Simulation summary

DFT-LDA predicts that Pb2H3I in P-3m1, trigonal has a R(589 nm) of 39.11 %, an index of refraction at 589 nm of 4.027, a k at 589 nm of 1.087, an index of refraction at 193 nm of 0.965 and a k at 193 nm of 1.607.

HSE06+BSE gives Ruddlesden-Popper Ba2SnO4 in I4/mmm, tetragonal (+1% uniaxial deformation along [110]) a R(589 nm) of 13.11 % and an index of refraction at 589 nm of 2.135.

TASK predicts that La2Pt4InSi3 in P-4m2 has a R(589 nm) of 48.62 %, an index of refraction at 589 nm of 2.166, a k at 589 nm of 2.615, an index of refraction at 193 nm of 2.023 and a k at 193 nm of 1.777.

DFT-LDA predicts that h-TiAl2 (+6.75% [001]/[010] shear strain) has a R(589 nm) of 54.34 %, an index of refraction at 589 nm of 3.120, a k at 589 nm of 3.219, an index of refraction at 193 nm of 1.284 and a k at 193 nm of 3.071.

DFT (PBEsol) predicts that CuAu-type NbIr (+2% uniaxial deformation along [001]) has a R(589 nm) of 56.59 %, an index of refraction at 193 nm of 1.136 and a k at 193 nm of 2.567.

TPSS gives InGaAl8As4Bi6 in Pm, monoclinic a R(589 nm) of 41.44 %, an index of refraction at 589 nm of 4.191, a k at 589 nm of 1.297, an index of refraction at 193 nm of 0.871 and a k at 193 nm of 2.232.

LAK predicts that Y6OsO12 in R-3, rhombohedral has a R(589 nm) of 12.86 %, an index of refraction at 589 nm of 2.086, a k at 589 nm of 0.228, an index of refraction at 193 nm of 2.602 and a k at 193 nm of 0.519.

DFT (PBEsol) predicts that Hg2Zn3S4Te in R3m has a R(589 nm) of 26.45 %, an index of refraction at 589 nm of 3.027, a k at 589 nm of 0.494, an index of refraction at 193 nm of 1.880 and a k at 193 nm of 1.877.

r2SCAN meta-GGA predicts that Ba2CuO3 in Immm (+2.4% biaxial strain in the (001) plane) has a R(589 nm) of 12.47 %, an index of refraction at 589 nm of 2.073, a k at 589 nm of 0.174, an index of refraction at 193 nm of 2.085 and a k at 193 nm of 0.639.

r2SCAN meta-GGA gives SbTeSe3 in P21/m, monoclinic (at 3 gigapascals) (remark: doubtful: the cell's symmetry or starting geometry may have kept it from a lower structure) a R(589 nm) of 43.19 %, an index of refraction at 589 nm of 3.151, a k at 589 nm of 2.226, an index of refraction at 193 nm of 1.155 and a k at 193 nm of 1.784.

DFT (PBEsol) predicts that CsAgBr2I in I4/mmm, tetragonal has a R(589 nm) of 10.50 %, an index of refraction at 589 nm of 0.938, a k at 589 nm of 0.660, an index of refraction at 193 nm of 2.296 and a k at 193 nm of 0.897.

r2SCAN meta-GGA predicts that Ti4N3 in I4/mmm, tetragonal (at 5 gigapascals) has a R(589 nm) of 56.27 %, an index of refraction at 589 nm of 2.539, a k at 589 nm of 3.271, an index of refraction at 193 nm of 2.035 and a k at 193 nm of 1.712.

DFT (PBEsol) gives Au6InSn in Cmmm, orthorhombic (+2.25% [100]/[010] shear strain) a R(589 nm) of 73.72 %, an index of refraction at 589 nm of 1.891, a k at 589 nm of 4.519 and a k at 193 nm of 1.843.

r2SCAN meta-GGA gives YFeGa in P4/nmm, tetragonal (biaxially strained by +1% in the (110) plane) a R(589 nm) of 47.70 %, an index of refraction at 589 nm of 2.585, a k at 589 nm of 2.630, an index of refraction at 193 nm of 1.548 and a k at 193 nm of 1.903.

DFT (PBEsol) predicts that SrCu3O4 in Pm-3n, cubic (cell parameters taken from CaCu3O4) has a R(589 nm) of 21.13 %, an index of refraction at 589 nm of 1.660, a k at 589 nm of 1.159, an index of refraction at 193 nm of 1.411 and a k at 193 nm of 0.956.

rev-vdW-DF2 gives TaMo2O8 in P-3m1, trigonal a R(589 nm) of 7.479 %, an index of refraction at 589 nm of 1.749, a k at 589 nm of 0.070, an index of refraction at 193 nm of 1.635 and a k at 193 nm of 1.171.

DFT (PBEsol) predicts that Cu2ZnGeSe4 in Pmn21 has a R(589 nm) of 31.14 %, an index of refraction at 589 nm of 3.284, a k at 589 nm of 0.852, an index of refraction at 193 nm of 1.861 and a k at 193 nm of 2.141.

DFT-LDA predicts that SnMoSe4 in C2/m, monoclinic has a R(589 nm) of 32.22 %, an index of refraction at 589 nm of 2.644, a k at 589 nm of 1.525, an index of refraction at 193 nm of 1.598 and a k at 193 nm of 2.262.

r2SCAN meta-GGA gives TaCu5 in P4/mmm, tetragonal a R(589 nm) of 72.34 %, an index of refraction at 589 nm of 1.614, a k at 589 nm of 4.062 and a k at 193 nm of 2.059.

r2SCAN meta-GGA gives Ir3Al in I4/mcm (at 5 GPa) a R(589 nm) of 58.13 %, an index of refraction at 589 nm of 3.750, a k at 589 nm of 3.642, an index of refraction at 193 nm of 1.611 and a k at 193 nm of 1.871.

DFT (PBEsol) predicts that NbTi2Si3C6 in P3m1, trigonal has a R(589 nm) of 40.13 %, an index of refraction at 589 nm of 3.987, a k at 589 nm of 1.330, an index of refraction at 193 nm of 2.058 and a k at 193 nm of 1.736.

HSE06+BSE gives BaHfPb2O6 in F-43m a R(589 nm) of 17.33 % and an index of refraction at 589 nm of 2.426.

r2SCAN meta-GGA gives Hf2ZrN2 in R3m a R(589 nm) of 49.11 %, an index of refraction at 589 nm of 2.749, a k at 589 nm of 2.748, an index of refraction at 193 nm of 2.384 and a k at 193 nm of 1.749.

HSE06+BSE gives BaAl2HfO6 in R-3, rhombohedral a R(589 nm) of 9.347 % and an index of refraction at 589 nm of 1.881.